Computed values

r²SCAN+rVV10 predicts that Tl4Sn5S12 [P-1, #2] has a mean electron effective mass of 0.71 electron masses.
r²SCAN predicts that KScS2 [R-3m, #166] has a mean electron effective mass of 0.76 electron masses.
r²SCAN+rVV10 gives Tl2SeS [Fmmm, #69] a mean electron effective mass of 0.28 electron masses.
r²SCAN+rVV10 gives LiGaP2Se6 [P-31c] a mean electron effective mass of 0.24 electron masses.
r²SCAN+rVV10 gives Rb3Ac3PaSe8 [R-3m] a mean electron effective mass of 6.60 electron masses.
r²SCAN gives Ag3Bi3NpS8 [R-3m, #166] a mean electron effective mass of 0.59 electron masses.
r²SCAN+rVV10 predicts that FrTlCl3 [Fm-3m, #225] has a mean electron effective mass of 0.31 electron masses.
r²SCAN gives ScAl3C3 [P63/mmc] a mean electron effective mass of 0.40 electron masses.
r²SCAN+U gives MnGeF6 [R-3] a mean electron effective mass of 0.60 electron masses.
r²SCAN+rVV10 predicts that Rb6CaBr8 [R-3] has a mean electron effective mass of 0.40 electron masses.
r²SCAN gives RbK(NO3)2 [C2/c] a mean electron effective mass of 2.50 electron masses.
r²SCAN predicts that Na2CeMnSe4 [P2/m, #10] has a mean electron effective mass of 25.00 electron masses.
r²SCAN predicts that La2HfO5 [C2/c, #15] has a mean electron effective mass of 0.88 electron masses.
r²SCAN+rVV10 predicts that C8H8OS2 [P2_1, #4] has a mean electron effective mass of 6.40 electron masses.
r²SCAN+rVV10 predicts that BeSnCl4 [Pmn21] has a mean electron effective mass of 0.96 electron masses.
r²SCAN+rVV10 predicts that CdNpCl6 [C2/m, #12] has a mean electron effective mass of 33.00 electron masses.